Simulation summary

* a-In–Ga–Zn–O with cation ratio In:Ga:Zn = 4:2:3, O atom (neighbours Ga at 1.93 Å (which has 3 O), In at 2.07 Å (4 O), In at 2.09 Å (5 O), Zn at 2.21 Å (5 O); 2.95 Å from the defect) at an O vacancy holding one H (charge +1; as H on metal; the missing O was bonded to 1 In, 1 Ga and 1 Zn; nearest metals Ga at 1.9 Å, Zn at 2.3 Å, In at 2.6 Å, Zn at 3.0 Å and In at 3.5 Å): DFT-r2SCAN (remark: such values missed their lab check; a learned potential made the glass) C_Q(¹⁷O) 3.45 MHz, electric-field-gradient (EFG) asymmetry η 0.41
* a-In–Ga–Zn–O with cation ratio In:Ga:Zn = 5:1:6, O atom (bonded to 4 In at 1.99 to 2.24 Å), quenched sample no. 3, free of defects: HSE06 on r2SCAN geometries (remark: such values missed their lab check; a learned potential made the glass) C_Q(¹⁷O) -2.76 MHz
* a-InGaZnO4 (cooling rate 3 K/ps), O atom (bonded to 2 Ga and 2 Zn at 1.89 to 2.13 Å), quenched sample no. 3, free of defects: r2SCAN with semicore states (remark: such values missed their lab check; a learned potential made the glass) C_Q(¹⁷O) 2.47 MHz
* amorphous In-Ga-Zn oxide (In:Ga:Zn = 1:1:2), O atom (bonded to 2 Ga and 1 Zn; 3.01 Å from the defect) at an O vacancy (charge 0; the missing O was bonded to 2 Ga and 1 Zn; nearest metals Ga at 1.5 Å, Ga at 1.8 Å, Ga at 3.2 Å, Zn at 3.3 Å and Zn at 3.4 Å): LAK on r2SCAN geometries (remark: such values missed their lab check; a learned potential made the glass; includes a lasting rearrangement of the glass) C_Q(¹⁷O) -3.86 MHz
* a-In–Ga–Zn–O with cation ratio In:Ga:Zn = 4:1:1, O atom (bonded to 2 In and 2 Zn; 2.63 Å from the defect) at an O vacancy holding two H (charge +2; as one H on metal and a hydroxyl; the missing O was bonded to 2 In, 1 Ga and 1 Zn; nearest metals In at 1.6 Å, Ga at 2.4 Å, In at 2.5 Å, Zn at 2.8 Å and In at 3.7 Å): LAK on r2SCAN geometries (remark: such values missed their lab check; a learned potential made the glass; the sign means little, as η is near 1) C_Q(¹⁷O) -1.26 MHz
* amorphous In-Ga-O with In:Ga = 1:1, O atom (bonded to 2 In and 1 Ga at 1.84 to 2.18 Å) (the lower in coupling of 2 such), quenched sample no. 3, free of defects: r2SCAN with semicore states (remark: such values missed their lab check; a learned potential made the glass) C_Q(¹⁷O) 4.61 MHz
* amorphous In-Zn-O with In:Zn = 1:5, O atom (bonded to 5 Zn at 2.01 to 2.13 Å), quenched sample no. 1, free of defects: r2SCAN with semicore states (remark: such values missed their lab check; a learned potential made the glass) C_Q(¹⁷O) -1.83 MHz
* amorphous Ga-Zn oxide (Ga:Zn = 1:5), O atom (bonded to 4 Zn at 1.95 to 2.04 Å), defect-free, quenched sample 2: HSE06 on r2SCAN geometries (remark: such values missed their lab check; a learned potential made the glass) C_Q(¹⁷O) 2.87 MHz